{"formula": "Mn₂B₂Si", "sg": "No. 65", "case": "-0.8% biaxial strain in the (001) plane", "xc": "PET-OMat-S (machine-learned potential)", "remark": "without LO-TO splitting", "ω_max(Γ) [cm-1]": 873}